1. Sn₂MgSc (#123): r²SCAN ρ 5.61 g/cm³, signed distance to the hull of all other phases (positive above) 62 meV per atom, cohesive energy of the solid 3.45 eV per atom, density of states at the Fermi level 0.54 per eV per atom
2. Ge₂Cl₃F (#8): r2SCAN+rVV10 ρ 2.91 g/cm³, signed distance to the hull of all other phases (positive above) 75 meV per atom, cohesive energy of the solid 3.36 eV per atom
3. tetragonal InLiO₂: r2SCAN+rVV10 ρ 5.94 g/cm³, signed distance to the hull of all other phases (positive above) -44 meV per atom, cohesive energy of the solid 4.49 eV per atom
4. KZnCO₃F (#174): r²SCAN ρ 3.36 g/cm³, signed distance to the hull of all other phases (positive above) -34 meV per atom, cohesive energy of the solid 4.77 eV per atom
5. Rb₃Nb₃O₁₂B₂ (#157): r²SCAN ρ 4.56 g/cm³, signed distance to the hull of all other phases (positive above) -17 meV per atom, cohesive energy of the solid 6.11 eV per atom
6. PtPd₃Rb₂O₆ (#166): r²SCAN ρ 6.08 g/cm³, signed distance to the hull of all other phases (positive above) -28 meV per atom, cohesive energy of the solid 3.98 eV per atom
7. Na9Li16Lu6Ir5 (Pmm2): r²SCAN ρ 4.45 g/cm³, signed distance to the hull of all other phases (positive above) 27 meV per atom, cohesive energy of the solid 2.96 eV per atom, density of states at the Fermi level 0.43 per eV per atom
8. Sb₂O₅ (#15): r²SCAN ρ 6.65 g/cm³, signed distance to the hull of all other phases (positive above) -127 meV per atom, cohesive energy of the solid 4.17 eV per atom; vs lab value: density = 6.7 g/cm³, cohesive energy = 4.2 eV per atom
9. Pd₄MgLu₃ (#229): r²SCAN ρ 10.64 g/cm³, signed distance to the hull of all other phases (positive above) 29 meV per atom, cohesive energy of the solid 4.75 eV per atom, density of states at the Fermi level 0.46 per eV per atom
10. SrNF (#12): r2SCAN+rVV10 ρ 4.31 g/cm³, signed distance to the hull of all other phases (positive above) 46 meV per atom, cohesive energy of the solid 4.98 eV per atom, density of states at the Fermi level 0.25 per eV per atom
11. YTe₂ (#129): vdW-DF-cx ρ 6.72 g/cm³, signed distance to the hull of all other phases (positive above) 10 meV per atom, density of states at the Fermi level 0.19 per eV per atom
12. CrMgF₆ (#148): r2SCAN+U ρ 3.29 g/cm³, signed distance to the hull of all other phases (positive above) -42 meV per atom
13. Pb2SnF6 (Pnma): r2SCAN+rVV10 ρ 7.52 g/cm³, signed distance to the hull of all other phases (positive above) 33 meV per atom, cohesive energy of the solid 4.19 eV per atom
14. PbTl₃Li₄ (#229): r²SCAN ρ 8.41 g/cm³, signed distance to the hull of all other phases (positive above) -3 meV per atom, cohesive energy of the solid 2.19 eV per atom, density of states at the Fermi level 0.32 per eV per atom
15. spinel In₂MgS₄: r²SCAN ρ 4.03 g/cm³, signed distance to the hull of all other phases (positive above) -19 meV per atom, cohesive energy of the solid 3.66 eV per atom; vs lab value: density = 4.132 g/cm³ (spinel, X-ray density)
16. PbBaF₆ (#12): r²SCAN ρ 6.37 g/cm³, signed distance to the hull of all other phases (positive above) 16 meV per atom, cohesive energy of the solid 4.21 eV per atom
17. Li7Zn5Ge3 (P-43m): GGA-PBEsol ρ 4.52 g/cm³, density of states at the Fermi level 0.16 per eV per atom
18. RbCsBr₅Cl (#26), no spin: r2SCAN+rVV10 ρ 3.91 g/cm³, cohesive energy of the solid 2.44 eV per atom
19. NiBaF₅ (#12): r2SCAN+U ρ 5.08 g/cm³, signed distance to the hull of all other phases (positive above) 17 meV per atom
20. ThTe₃ (#63): r2SCAN+rVV10 ρ 8.00 g/cm³, cohesive energy of the solid 4.56 eV per atom, density of states at the Fermi level 0.295 per eV per atom; vs lab value: ThTe3 (ZrSe3 type, monoclinic, P21/m): density = 7.4 g/cm³ (measured density, direct density measurement)
21. Al₂Sr₁₀ClF₂₅ (#227): r²SCAN ρ 4.35 g/cm³, signed distance to the hull of all other phases (positive above) -7 meV per atom, cohesive energy of the solid 5.40 eV per atom
22. SnTiO₄ (#119): r2SCAN+rVV10 ρ 5.09 g/cm³, signed distance to the hull of all other phases (positive above) 95 meV per atom, cohesive energy of the solid 5.87 eV per atom
23. K2BeSnSb2 (Pm): r²SCAN ρ 3.81 g/cm³, signed distance to the hull of all other phases (positive above) 75 meV per atom, cohesive energy of the solid 2.65 eV per atom
24. NbNi5Ga4 (P63/mmc): r²SCAN ρ 8.82 g/cm³, signed distance to the hull of all other phases (positive above) 33 meV per atom, cohesive energy of the solid 4.47 eV per atom, density of states at the Fermi level 0.68 per eV per atom
25. Nb₂KO₅ (#141): GGA-PBEsol ρ 5.13 g/cm³, density of states at the Fermi level 0.13 per eV per atom
26. Pt₂RaO₄ (#62): r²SCAN ρ 9.81 g/cm³, signed distance to the hull of all other phases (positive above) 40 meV per atom, cohesive energy of the solid 4.75 eV per atom
27. Hf₄LiCs₃S₁₀ (#8): r2SCAN+rVV10 ρ 4.85 g/cm³, cohesive energy of the solid 5.22 eV per atom
28. Ti₂CN (#123): r²SCAN ρ 5.17 g/cm³, signed distance to the hull of all other phases (positive above) 6 meV per atom, cohesive energy of the solid 6.94 eV per atom, density of states at the Fermi level 0.31 per eV per atom
29. RhAgF₄ (#10): r²SCAN ρ 5.59 g/cm³, signed distance to the hull of all other phases (positive above) 52 meV per atom, cohesive energy of the solid 3.54 eV per atom
30. Tl₇Se (#123): r²SCAN ρ 10.54 g/cm³, cohesive energy of the solid 2.25 eV per atom, density of states at the Fermi level 0.385 per eV per atom
31. SnLa₃ (#194): r2SCAN+rVV10 ρ 7.04 g/cm³, signed distance to the hull of all other phases (positive above) 19 meV per atom, cohesive energy of the solid 4.60 eV per atom, density of states at the Fermi level 1.16 per eV per atom
32. Li₃Ge₂ (#127): GGA-PBEsol ρ 3.37 g/cm³, density of states at the Fermi level 0.25 per eV per atom